We ran DFT-r2SCAN on Cl substituting for S in a sheet of TaS2 (1 in 24) and found that its workfunction is 5.28 eV.

We ran DFT-r2SCAN on the (111) face of rubidium osmium bromide (Rb2OsBr6) (Fm-3m) (slab thickness = 17.9 Å) (remark: doubtful: it includes the strain energy of another functional's geometry) and found that its surface energy σ is 0.08 J/m².

When the (100) surface of Al3PSb2 (Imm2) (8.4 Å film) is calculated with HSE06@PBE, the valence band maximum below the vacuum level is 5.50 eV.

When a neutral manganese vacancy defect in Cu2Sb-type MnAlGe (P4/nmm) (24 atoms/cell) is calculated with DFT-PBEsol, the average outward relaxation of the first-neighbor shell around the defect is -0.037 Å and the maximum displacement of a host atom from its unrelaxed position is 0.120 Å.

We ran DFT-r2SCAN on a tetragonal LaVO4(100) slab (I41/amd) (slab thickness = 7.5 Å) (remark: doubtful: it includes the strain energy of another functional's geometry) and found that its surface energy σ is 0.52 J/m².

When a 3C-AlN(110) slab (slab thickness = 4.7 Å) is calculated with DFT-r2SCAN, the valence band maximum below the vacuum level is 5.32 eV. As measured, AlN (P63mc) has an ionisation energy of 9.5 eV (air-exposed epitaxial film, unchanged after sputter and anneal, synchrotron ARUPS).

When ordered FeSe0.5Te0.5 (P4/nmm) is calculated with DFT (LDA), the calculated energy gap is 0.00 eV.

We ran DFT-PBEsol on the (11-20) surface of TiCrC2 (R-3m) (7.3 Å film) (remark: doubtful) and found that its workfunction is 4.46 eV.